The Hf_Al–v_Al center in theta-Al2O3 (charge 0, spin 1, on the Al site with 4 O at a mean 1.77 Å and the Al site with 4 O at a mean 1.77 Å, about Cs symmetry, nucleus: O with 2 Al at 1.79 to 1.89 Å, with the most spin, mean of 2 alike) was studied in DD-PBE0 on HSE06 geometries (remark: the ground state is unsure), where its isotropic part of the ¹⁷O hyperfine tensor equals -29.4 MHz, its anisotropic ¹⁷O hyperfine coupling constant b (A∥ = a + 2b) equals -65.8 MHz, its nuclear quadrupole coupling constant of ¹⁷O equals -14.9 MHz and its net unpaired spin inside the atomic Voronoi polyhedron equals 0.871 electrons. Within RPBE, diffusion of the pair of substitutional Ti and a vacancy on Al sites along the Σ3 (112)[1-10] symmetric tilt grain boundary in CsCl-type IrAl (remark: not checked against measurements) is found to have an E_seg relative to the same defect in bulk IrAl (negative = bound) of 0.07 eV. Within DFT (r2SCAN), MgZnO2 (Pmc21) with Ge on 12.5% of the Zn sites (2.6×10²¹ cm⁻³) (ordered alloy, periodic array of neutral dopants, at the undoped r2SCAN lattice, site symmetry m) (remark: not checked against measurements; the host is distorted throughout the cell; another form is close in energy, and other methods may prefer it) is found to have a lattice strain along a if the cell were freed of -0.345 %, a relative change in the b lattice constant if the cell were allowed to relax of 0.293 %, an eigenstrain along the c axis of 1.352 %, a linear lattice strain per unit dopant concentration of 1.64 Å³ and a computed lattice-strain component of ΔEg upon doping of -0.067 eV. Lu-doped polar orthorhombic HfO2 (Pca2₁) with Lu on 6.25% of cation sites and charge-compensating vacancies on 1.56% of O sites ((111) film, +2% biaxial strain, Hf30Lu2O63 SQS cell, homogeneous polarization switching with polar and spacer layers interchanged) was studied in DFT (r2SCAN) (remark: not checked against measurements; another path to the same state is lower), where its activation barrier for ferroelectric switching equals 50.7 meV per formula unit. Within r2SCAN+rVV10, lanthanum-doped zinc blende ZnO, 12.5% of cation sites, with vacancy compensation on 6.25% of cation sites (zero stress, one Zn39La6O48 special quasirandom structure (SQS)) is found to have a cell volume normalised by the number of cation sites of 24.30 Å³. Interstitial oxygen at the 30° Shockley partial with an arsenic core in GaAs in F-43m, no. 216 (Burgers vector 1/6⟨112⟩, line along ⟨110⟩, glide plane (111), core structure: glide set, with its core atoms paired along the line, one defect per 16.0 Å of line) was studied in dielectric-dependent r2SCAN hybrid on r2SCAN geometries (remark: the same calculation in r2SCAN missed its lab check in Si), where its defect–dislocation binding energy for q = 0, positive for attraction equals 0.83 eV. F_O in a-InGaZnO4 (cooling rate 270 K/ps) (O site, first shell in the undefected cell: 2 Ga at 1.90, 2.04 Å + 2 In at 2.12, 2.30 Å) was studied in DFT (r2SCAN) (remark: a learned potential made the glass; not checked against measurements; one site in one model; includes a lasting rearrangement of the glass), where its Fermi level, counted upwards from the conduction band minimum, at which the ion takes two electrons and parts into a neutral O vacancy and a distant ion (charge +1) equals 0.90 eV. A Ti atom (bonded to 4 O, and to N of the surface) of intact adsorbed Ti(OiPr)4 on clean c-TaN(100) with a distorted structure (adsorbate coverage of 0.65 per nm²) was studied in RPBE ΔSCF on r2SCAN+rVV10 geometries (remark: its lab check passed, but had no case like this; the thin slab distorts; the surface is metastable, as it has a lower form; the slab is probably too thin, so it may be 0.4 eV off; its calibration, in a metal, may not carry over; less sure for a transition metal in a compound), where its Ti 2p3/2 core-level binding energy (CLBE, Fermi-level reference, aligned to one measured peak) equals 454.84 eV. An In atom (bonded to 5 O at 2.04 to 2.30 Å) in amorphous indium gallium oxide with an atomic In:Ga ratio of 3:1 (sample 6, generated by quenching, no defect introduced) was studied in HSE06 on r2SCAN geometries (remark: such values missed their lab check, which had only other elements; a learned potential made the glass), where its nuclear quadrupole interaction constant C_Q(¹¹⁵In) equals -194 MHz. The reaction O(surface) + 2 HF(g) → 2 F(surface) + H2O(g) on bare ZrO2(001) (monoclinic, rearranged, 5.6 O replaced per nm², 2 F added per O removed) (simulation cell with a 1.07 nm² cross-section parallel to the surface) was studied in RPBE//r2SCAN+rVV10 (remark: not checked against measurements), where its mean reaction energy between zero coverage and this coverage equals -1.73 eV and its coverage-averaged reaction energy, 2.8 nm⁻² → this coverage equals -1.38 eV. Within B3LYP-D4/C-PCM, the second transition structure for HO2⁻ oxidation of the Si-Ge bond in water, Si(GeH3)(OH)2-GeH3 cluster representing SiGe (no further explicit waters, etchant at 1 mol/L, multistep oxidation; at this point: Ge-O forms, Si-Ge breaks, O-O breaks and H transfer) is found to have a length of the Si–Ge bond to the leaving group of 2.533 Å and an absolute value of the imaginary frequency of 446 1/cm. a single gold atom on the (110) face of vanadium was studied in transition-state theory on RPBE with PBEsol's prefactor (remark: the same calculation in r2SCAN+rVV10 missed its lab check on barriers; the slab's magnetism may be an artefact), where its adatom hop rate per path along the easy diffusion direction at 25 °C equals 4e+07 s⁻¹, its adatom hop rate per path along the easy diffusion direction at 100 °C equals 3e+08 s⁻¹, its adatom hop rate per path along the easy diffusion direction at 250 °C equals 3.1e+09 s⁻¹ and its adatom hop rate per path along the easy diffusion direction at 400 °C equals 1.1e+10 s⁻¹. Within PBEsol on r2SCAN geometries, Ag diffusing by the vacancy mechanism in Ni2Si in Pnma, no. 62 (Ni-site species + V_Ni pair, cell setting with b < a < c) (remark: not checked against measurements) is found to have a solute–vacancy binding energy (positive = attractive) of 0.23 eV. Within DFT (r2SCAN), the N_Ge–v_Ge center in diamond-cubic Ge in Fd-3m, no. 227 (using measured cell parameters, net charge -1) (remark: the ground state's spin is unsure) is found to have a q_Bader(Ge) averaged over 3 atoms 2.6 Å from the defect center of 0.50 e, a net Bader charge of one germanium atom located 2.9 Å from the centre of the defect of 0.01 e, a q_Bader(Ge) averaged over 2 atoms 3.0 Å from the defect center of 0.07 e, a q_Bader(Ge) averaged over 2 atoms 3.9 Å from the defect center of -0.02 e, a q_Bader(Ge) averaged over 4 atoms 4.0 Å from the defect center of 0.00 e and a q_Bader(Ge) averaged over 3 atoms 4.2 Å from the defect center of -0.02 e. Within r2SCAN+rVV10 on r2SCAN geometries, one impact of a neutral 15 eV Ar atom on initially bare Si(100), with buckled dimers (p(2×2)), after adding 13.5 F per nm² (incident along the normal, on a line that passes 0.72 Å from F 1.0 Å above the top and 1.81 Å from Si 0.2 Å below the top, slab at 0 K, at the moment of the greatest force on the projectile) (remark: not checked against measurements; one trajectory, not a mean) is found to have a PE vs. resting slab + distant projectile of 5.58 eV. Within DD-RSH-CAM, a Ga_Ge center in ordered GeSe0.75S0.25 in P-1, no. 2 (chemically ordered alloy, 2i lattice site, coordination shell of 1 S and 2 Se with mean radius 2.53 Å) (remark: this method missed its lab check) is found to have a highest stable charge state of 1 e and a lowest thermodynamically stable charge state of -1 e. The band of the bend of OH bonded to Si (mixed with the Si-O stretch of OH bonded to Si; motion of the slab's own bonds; the lower in wavenumber of 2 such; 3 modes per cell) at the reacting site after the step Zn-O-H* + HfCl4 → Zn-O-HfCl3* + HCl (earlier: ZnMe2 binds at O-H and loses Me as CH4, then H2O replaces the grafted group's Me with OH, releasing CH4) on α-cristobalite SiO2(101) surface with 4.9 single silanol groups per nm² (cell covering 1.6 square nanometres) was studied in DFT (PBEsol) (remark: such values missed their lab check in r2SCAN+rVV10; the product may have lower forms), where its harmonic band position averaged over modes with intensities as weights equals 890 1/cm. The F_O–N_O center in rutile SnO2 in P42/mnm, no. 136 (charge 0, C2v symmetry, atom: the defect's F, with 3 Sn as neighbours) was studied in DFT (r2SCAN), where its Einstein wavenumber ν̃_E in the stiffest direction with the remaining atoms held fixed equals 438 1/cm, its Einstein-oscillator wavenumber ν̃_E for one atom vibrating along its second-stiffest axis in an otherwise rigid lattice equals 272 1/cm and its Einstein wavenumber along the softest principal axis (all other atoms fixed) equals 195 1/cm. Interstitial H next to interstitial N in wurtzite AlN in P63mc (charge +1, C1 symmetry) was studied in DFT (r2SCAN), where its d(H–N) at the defect equals 1.032 Å, its H···A distance (A = nearest acceptor faced by the defect H, here N) equals 2.052 Å and its net spin magnetic moment equals 1 μ_B. Mn migration by the vacancy mechanism in VN in P-6m2 (on V's site, paired with a vacancy of V) was studied in DFT (r2SCAN), where its Bader charge on Mn at the saddle point equals 1.21 e, its magnetic moment of Mn at the transition state equals 2.59 μ_B, its saddle-point relaxation volume equals 1.2 Å³, its nearest manganese-nitrogen distance at the transition state equals 2.03 Å and its nearest manganese-vanadium distance at the transition state equals 2.63 Å. An O atom (bonded to 2 In and 1 Ga; 3.09 Å from the defect) at an O vacancy (charge +2; the missing O was bonded to 2 In and 2 Ga; nearest metals Ga at 2.4 Å, In at 2.5 Å, Ga at 2.6 Å, In at 2.9 Å and In at 3.6 Å) in a-InGaZnO (In:Ga:Zn = 2:3:1) was studied in HSE06 on r2SCAN geometries (remark: such values missed their lab check; a learned potential made the glass), where its C_Q (e²qQ/h) of ¹⁷O equals 4.79 MHz. Within DFT (r2SCAN), Ar migration along the Σ5 (210)[001] symmetric tilt grain boundary in fcc Rh (remark: this method missed its lab check) is found to have a ΔE for moving the solute from its most stable bulk Rh site to the segregation site (negative = downhill) of -2.33 eV. β-Ga2O3 (C2/m) with Se on 5.56% of the O sites (3.2×10²¹ cm⁻³) (periodic array of neutral dopants, site beside 3 Ga (1 of them tetrahedral), at the undoped r2SCAN lattice, no spin-orbit coupling) was studied in HSE06 on r2SCAN geometries (remark: not checked against measurements), where its shift of the conduction band minimum on doping, referenced to the host atomic cores equals 0.255 eV, its fraction of spectral weight preserved at the conduction band edge equals 92 % and its Se character of the CBM equals 3.1 %. Within r2SCAN ΔSCF, an O atom (neighbours Ga at 1.88 Å (which has 4 O), Ga at 1.90 Å (4 O), Ga at 1.92 Å (5 O)) in amorphous gallium zinc oxide with an atomic Ga:Zn ratio of 2:1 (sample 6, generated by quenching, no defect introduced) (remark: not checked against measurements; a learned potential made the glass) is found to have an O 1s chemical shift in binding energy, referenced to the average of all O sites in the defect-free film of 0.57 eV.